a single Ag adatom on Ag(111) under 1.5% of biaxial tension by r2SCAN+rVV10 -> shortest adatom–Ag bond length at the saddle point of the hop with the lowest activation energy 2.65 Å, adatom height at the transition state of the easiest hop, relative to the clean surface's outermost atom 2.06 Å, net Bader charge at the saddle point of the lowest-energy hopping path 0.00 e, unsigned Hirshfeld spin moment of the adatom in the transition state for the easiest hop 0.00 μB